DFT-LDA predicts that orthorhombic Al2CrNi3 (space group Cmmm, #65) (spiral magnetic structure, 120° turn angle) has a net magnetic moment μ of 0.0 μB per atom.
TM predicts that orthorhombic Ca2O3Zn (space group Immm, #71) has a heat of formation of -2.5 eV/atom.
SCAN gives Cs3RbF4 (space group Im-3m) a V/N of 23 A^3/atom.
PBE0 gives triclinic CsGeS3 (space group P-1, #2) a calculated lowest direct bandgap of 3.372 eV.